Computed values

| Compound | Space group | System | Method | Remark | net spin magnetization integrated over the cell [μ_B] | Maximum atom-resolved spin moment [μ_B] |
|---|---|---|---|---|---|---|
| ordered GaSb₀.₂₅As₀.₇₅ | P4̄3m | neutral Sb vacancy, supercell of 32 atoms | r2SCAN | doubtful | 0.308 | 0.019 |
| Si | C2/m | neutral Si vacancy (site 4 of 4), 48-atom cell | PBE | doubtful: the moment doesn't fit the electron count, so bands are partly filled on this k-mesh | 0.754 | 0.129 |